DFT results

cubic Y2O3 in Ia-3, (V_O + Si_Y) complex, charge state -1, C1 symmetry by RPBE at r2SCAN's lattice → mean distance from Si to 2 O neighbours (for the defect's Si) 1.742 Å